DFT (r2SCAN) predicts that Cr2RhN [P-6m2] has a plasma energy of 3.48 eV, a Fermi velocity v_F (rms) of 2.79 ×10⁵ m/s, a figure of merit ρ_0λ of 12.9 ×10⁻¹⁶ Ω m², a lowest Drude plasma frequency of 2.68 eV, a highest plasma frequency ω_p in any direction of 3.82 eV and a product of bulk resistivity and mean free path (ρ_0λ) along the optimal axis of 11.9 ×10⁻¹⁶ Ω m². r2SCAN+rVV10 gives Ba₂Pd₄BiSb₃ [P4̄m2] a plasma energy of 3.66 eV, a Fermi velocity v_F (rms) of 4.96 ×10⁵ m/s, a figure of merit ρ_0λ of 20.4 ×10⁻¹⁶ Ω m², a lowest Drude plasma frequency of 1.69 eV, a highest plasma frequency ω_p in any direction of 4.32 eV and a product of bulk resistivity and mean free path (ρ_0λ) along the optimal axis of 15.0 ×10⁻¹⁶ Ω m². DFT (r2SCAN) predicts that CaAu₄Zn₉ [I4/mcm] has a plasma energy of 4.52 eV, a Fermi velocity v_F (rms) of 6.07 ×10⁵ m/s, a figure of merit ρ_0λ of 15.7 ×10⁻¹⁶ Ω m², a lowest Drude plasma frequency of 4.31 eV, a highest plasma frequency ω_p in any direction of 4.63 eV and a product of bulk resistivity and mean free path (ρ_0λ) along the optimal axis of 15.2 ×10⁻¹⁶ Ω m². DFT (r2SCAN) predicts that Ca3Ag2Zn4 [C2/m] has a plasma energy of 5.40 eV, a Fermi velocity v_F (rms) of 6.65 ×10⁵ m/s, a figure of merit ρ_0λ of 12.0 ×10⁻¹⁶ Ω m², a lowest Drude plasma frequency of 4.81 eV, a highest plasma frequency ω_p in any direction of 5.89 eV and a product of bulk resistivity and mean free path (ρ_0λ) along the optimal axis of 9.70 ×10⁻¹⁶ Ω m². DFT (r2SCAN) gives Sc₂AgAl₈ [P4/mmm] a plasma energy of 4.45 eV, a Fermi velocity v_F (rms) of 5.97 ×10⁵ m/s, a figure of merit ρ_0λ of 17.0 ×10⁻¹⁶ Ω m², a lowest Drude plasma frequency of 3.17 eV, a highest plasma frequency ω_p in any direction of 4.97 eV and a product of bulk resistivity and mean free path (ρ_0λ) along the optimal axis of 14.6 ×10⁻¹⁶ Ω m². DFT (r2SCAN) gives LuZn₂ [Imma] a plasma energy of 4.78 eV, a Fermi velocity v_F (rms) of 6.12 ×10⁵ m/s, a figure of merit ρ_0λ of 13.9 ×10⁻¹⁶ Ω m², a lowest Drude plasma frequency of 4.13 eV, a highest plasma frequency ω_p in any direction of 5.46 eV and a product of bulk resistivity and mean free path (ρ_0λ) along the optimal axis of 11.8 ×10⁻¹⁶ Ω m². r2SCAN+rVV10 predicts that BaPt₂BiSb [P2₁/m] has a plasma energy of 3.95 eV, a Fermi velocity v_F (rms) of 5.55 ×10⁵ m/s, a figure of merit ρ_0λ of 18.7 ×10⁻¹⁶ Ω m², a lowest Drude plasma frequency of 2.64 eV, a highest plasma frequency ω_p in any direction of 4.51 eV and a product of bulk resistivity and mean free path (ρ_0λ) along the optimal axis of 14.6 ×10⁻¹⁶ Ω m². DFT (r2SCAN) gives CuZnSb2 [P-3m1] a plasma energy of 7.91 eV, a Fermi velocity v_F (rms) of 10.9 ×10⁵ m/s, a figure of merit ρ_0λ of 9.13 ×10⁻¹⁶ Ω m², a lowest Drude plasma frequency of 7.64 eV, a highest plasma frequency ω_p in any direction of 8.42 eV and a product of bulk resistivity and mean free path (ρ_0λ) along the optimal axis of 8.29 ×10⁻¹⁶ Ω m². DFT (r2SCAN) predicts that Cr8Mn [I4/mmm] has a plasma energy of 2.32 eV, a Fermi velocity v_F (rms) of 2.70 ×10⁵ m/s, a figure of merit ρ_0λ of 26.2 ×10⁻¹⁶ Ω m², a lowest Drude plasma frequency of 2.16 eV, a highest plasma frequency ω_p in any direction of 2.40 eV and a product of bulk resistivity and mean free path (ρ_0λ) along the optimal axis of 24.6 ×10⁻¹⁶ Ω m². DFT (r2SCAN) gives Y₂ScZr₃N₆ [C2/m] a plasma energy of 5.86 eV, a Fermi velocity v_F (rms) of 8.35 ×10⁵ m/s, a figure of merit ρ_0λ of 12.4 ×10⁻¹⁶ Ω m², a lowest Drude plasma frequency of 5.71 eV, a highest plasma frequency ω_p in any direction of 6.01 eV and a product of bulk resistivity and mean free path (ρ_0λ) along the optimal axis of 11.8 ×10⁻¹⁶ Ω m². DFT (r2SCAN) predicts that Ca₂Au₂Al₆Si₃ [I4mm] has a plasma energy of 3.84 eV, a Fermi velocity v_F (rms) of 6.24 ×10⁵ m/s, a figure of merit ρ_0λ of 22.9 ×10⁻¹⁶ Ω m², a lowest Drude plasma frequency of 1.55 eV, a highest plasma frequency ω_p in any direction of 4.57 eV and a product of bulk resistivity and mean free path (ρ_0λ) along the optimal axis of 16.7 ×10⁻¹⁶ Ω m². DFT (r2SCAN) predicts that Bi₅In₂O₁₂ [C2/m] has a plasma energy of 1.23 eV, a Fermi velocity v_F (rms) of 1.99 ×10⁵ m/s, a figure of merit ρ_0λ of 71.3 ×10⁻¹⁶ Ω m², a lowest Drude plasma frequency of 0.33 eV, a highest plasma frequency ω_p in any direction of 1.99 eV and a product of bulk resistivity and mean free path (ρ_0λ) along the optimal axis of 28.2 ×10⁻¹⁶ Ω m². DFT (r2SCAN) gives Ba₂MgZn₂ [C2/c] a plasma energy of 2.48 eV, a Fermi velocity v_F (rms) of 2.77 ×10⁵ m/s, a figure of merit ρ_0λ of 24.5 ×10⁻¹⁶ Ω m², a lowest Drude plasma frequency of 2.22 eV, a highest plasma frequency ω_p in any direction of 2.79 eV and a product of bulk resistivity and mean free path (ρ_0λ) along the optimal axis of 19.7 ×10⁻¹⁶ Ω m². r2SCAN+U predicts that MgV₆O₁₅ [Cm] has a plasma energy of 1.05 eV, a Fermi velocity v_F (rms) of 3.25 ×10⁵ m/s, a figure of merit ρ_0λ of 144 ×10⁻¹⁶ Ω m², a lowest Drude plasma frequency of 0.02 eV, a highest plasma frequency ω_p in any direction of 1.82 eV and a product of bulk resistivity and mean free path (ρ_0λ) along the optimal axis of 48.0 ×10⁻¹⁶ Ω m². DFT (r2SCAN) predicts that Y₂Pt [Cmc2₁] has a plasma energy of 2.55 eV, a Fermi velocity v_F (rms) of 2.79 ×10⁵ m/s, a figure of merit ρ_0λ of 24.4 ×10⁻¹⁶ Ω m², a lowest Drude plasma frequency of 1.83 eV, a highest plasma frequency ω_p in any direction of 3.22 eV and a product of bulk resistivity and mean free path (ρ_0λ) along the optimal axis of 16.7 ×10⁻¹⁶ Ω m². DFT (r2SCAN) gives Nb₂Se [C2/m] a plasma energy of 2.44 eV, a Fermi velocity v_F (rms) of 2.88 ×10⁵ m/s, a figure of merit ρ_0λ of 26.2 ×10⁻¹⁶ Ω m², a lowest Drude plasma frequency of 2.14 eV, a highest plasma frequency ω_p in any direction of 2.74 eV and a product of bulk resistivity and mean free path (ρ_0λ) along the optimal axis of 21.9 ×10⁻¹⁶ Ω m². DFT (r2SCAN) predicts that Sr₂GaSn [P2₁/m] has a plasma energy of 2.16 eV, a Fermi velocity v_F (rms) of 3.58 ×10⁵ m/s, a figure of merit ρ_0λ of 39.9 ×10⁻¹⁶ Ω m², a lowest Drude plasma frequency of 1.16 eV, a highest plasma frequency ω_p in any direction of 2.89 eV and a product of bulk resistivity and mean free path (ρ_0λ) along the optimal axis of 23.7 ×10⁻¹⁶ Ω m². DFT (r2SCAN) gives Ta₂Cr₃Cu [P6₃/mmc] a plasma energy of 3.52 eV, a Fermi velocity v_F (rms) of 2.63 ×10⁵ m/s, a figure of merit ρ_0λ of 11.4 ×10⁻¹⁶ Ω m², a lowest Drude plasma frequency of 3.48 eV, a highest plasma frequency ω_p in any direction of 3.54 eV and a product of bulk resistivity and mean free path (ρ_0λ) along the optimal axis of 11.2 ×10⁻¹⁶ Ω m². DFT (r2SCAN) gives Sc₆RuIn₂ [P6̄2m] a plasma energy of 2.43 eV, a Fermi velocity v_F (rms) of 2.22 ×10⁵ m/s, a figure of merit ρ_0λ of 23.5 ×10⁻¹⁶ Ω m², a lowest Drude plasma frequency of 1.51 eV, a highest plasma frequency ω_p in any direction of 3.63 eV and a product of bulk resistivity and mean free path (ρ_0λ) along the optimal axis of 12.6 ×10⁻¹⁶ Ω m². DFT (r2SCAN) gives Sc₃Co₇Ga₂ [R3̄m] a plasma energy of 1.90 eV, a Fermi velocity v_F (rms) of 1.67 ×10⁵ m/s, a figure of merit ρ_0λ of 25.7 ×10⁻¹⁶ Ω m², a lowest Drude plasma frequency of 1.77 eV, a highest plasma frequency ω_p in any direction of 2.13 eV and a product of bulk resistivity and mean free path (ρ_0λ) along the optimal axis of 25.5 ×10⁻¹⁶ Ω m². DFT (r2SCAN) gives YIr₃Si₂ [Imma] a plasma energy of 3.54 eV, a Fermi velocity v_F (rms) of 5.76 ×10⁵ m/s, a figure of merit ρ_0λ of 24.8 ×10⁻¹⁶ Ω m², a lowest Drude plasma frequency of 2.42 eV, a highest plasma frequency ω_p in any direction of 5.00 eV and a product of bulk resistivity and mean free path (ρ_0λ) along the optimal axis of 14.6 ×10⁻¹⁶ Ω m². DFT (r2SCAN) gives In₅GaBi [P4/mmm] a plasma energy of 7.35 eV, a Fermi velocity v_F (rms) of 10.9 ×10⁵ m/s, a figure of merit ρ_0λ of 10.4 ×10⁻¹⁶ Ω m², a lowest Drude plasma frequency of 6.46 eV, a highest plasma frequency ω_p in any direction of 7.76 eV and a product of bulk resistivity and mean free path (ρ_0λ) along the optimal axis of 9.65 ×10⁻¹⁶ Ω m². DFT (r2SCAN) gives CaMgPt₂Ga [I4̄m2] a plasma energy of 5.51 eV, a Fermi velocity v_F (rms) of 7.98 ×10⁵ m/s, a figure of merit ρ_0λ of 13.5 ×10⁻¹⁶ Ω m², a lowest Drude plasma frequency of 5.23 eV, a highest plasma frequency ω_p in any direction of 6.03 eV and a product of bulk resistivity and mean free path (ρ_0λ) along the optimal axis of 12.1 ×10⁻¹⁶ Ω m². DFT (r2SCAN) predicts that Ba2Pt3ZnGa4 [P-4m2] has a plasma energy of 4.21 eV, a Fermi velocity v_F (rms) of 5.35 ×10⁵ m/s, a figure of merit ρ_0λ of 15.2 ×10⁻¹⁶ Ω m², a lowest Drude plasma frequency of 2.82 eV, a highest plasma frequency ω_p in any direction of 4.75 eV and a product of bulk resistivity and mean free path (ρ_0λ) along the optimal axis of 11.8 ×10⁻¹⁶ Ω m². DFT (r2SCAN) predicts that IrPt₂Al₃ [P4/mmm] has a plasma energy of 5.97 eV, a Fermi velocity v_F (rms) of 7.86 ×10⁵ m/s, a figure of merit ρ_0λ of 12.2 ×10⁻¹⁶ Ω m², a lowest Drude plasma frequency of 4.88 eV, a highest plasma frequency ω_p in any direction of 7.69 eV and a product of bulk resistivity and mean free path (ρ_0λ) along the optimal axis of 9.37 ×10⁻¹⁶ Ω m². r2SCAN+rVV10 predicts that Co₂MnTe₆ [C2/m] has a plasma energy of 2.90 eV, a Fermi velocity v_F (rms) of 4.84 ×10⁵ m/s, a figure of merit ρ_0λ of 29.7 ×10⁻¹⁶ Ω m², a lowest Drude plasma frequency of 2.05 eV, a highest plasma frequency ω_p in any direction of 3.91 eV and a product of bulk resistivity and mean free path (ρ_0λ) along the optimal axis of 16.6 ×10⁻¹⁶ Ω m². DFT (r2SCAN) predicts that HfZrW4 [F-43m] has a plasma energy of 4.60 eV, a Fermi velocity v_F (rms) of 6.28 ×10⁵ m/s and a figure of merit ρ_0λ of 16.0 ×10⁻¹⁶ Ω m². DFT (r2SCAN) gives La₅Sc₄In₄ [I4/m] a plasma energy of 1.59 eV, a Fermi velocity v_F (rms) of 2.18 ×10⁵ m/s, a figure of merit ρ_0λ of 45.1 ×10⁻¹⁶ Ω m², a lowest Drude plasma frequency of 1.25 eV, a highest plasma frequency ω_p in any direction of 2.11 eV and a product of bulk resistivity and mean free path (ρ_0λ) along the optimal axis of 25.2 ×10⁻¹⁶ Ω m². DFT (r2SCAN) gives Zr₂PdGa [P4/mmm] a plasma energy of 5.43 eV, a Fermi velocity v_F (rms) of 4.85 ×10⁵ m/s, a figure of merit ρ_0λ of 8.50 ×10⁻¹⁶ Ω m², a lowest Drude plasma frequency of 4.34 eV, a highest plasma frequency ω_p in any direction of 5.90 eV and a product of bulk resistivity and mean free path (ρ_0λ) along the optimal axis of 7.07 ×10⁻¹⁶ Ω m². r2SCAN+rVV10 gives BaCoSb2 [Cmcm] a plasma energy of 2.14 eV, a Fermi velocity v_F (rms) of 3.08 ×10⁵ m/s, a figure of merit ρ_0λ of 36.4 ×10⁻¹⁶ Ω m², a lowest Drude plasma frequency of 1.99 eV, a highest plasma frequency ω_p in any direction of 2.27 eV and a product of bulk resistivity and mean free path (ρ_0λ) along the optimal axis of 34.2 ×10⁻¹⁶ Ω m². DFT (r2SCAN) gives La2CrPdAs2O2 [P-4m2] a plasma energy of 2.12 eV, a Fermi velocity v_F (rms) of 2.76 ×10⁵ m/s, a figure of merit ρ_0λ of 35.2 ×10⁻¹⁶ Ω m², a lowest Drude plasma frequency of 0.05 eV, a highest plasma frequency ω_p in any direction of 2.60 eV and a product of bulk resistivity and mean free path (ρ_0λ) along the optimal axis of 23.5 ×10⁻¹⁶ Ω m². DFT (r2SCAN) gives PtCu₂Au₃ [C2/m] a plasma energy of 5.69 eV, a Fermi velocity v_F (rms) of 7.79 ×10⁵ m/s, a figure of merit ρ_0λ of 12.8 ×10⁻¹⁶ Ω m², a lowest Drude plasma frequency of 5.49 eV, a highest plasma frequency ω_p in any direction of 5.94 eV and a product of bulk resistivity and mean free path (ρ_0λ) along the optimal axis of 11.4 ×10⁻¹⁶ Ω m².